First-principles data

AlCoLa2O6 in R-3 by PBEsol -> ΔE_f -2.86 eV per atom
In2Ga4As5Sb in Pm, Si substituting for Ga (site 1 of 4), 1 in 8 by r²SCAN -> unit cell dimension a 7.267 Å, b lattice parameter 4.168 Å, unit-cell parameter c 10.20 Å, average bond length at the dopant site (4 nearest neighbors) 2.507 Å, relative variation of the volume per atom 0.481 %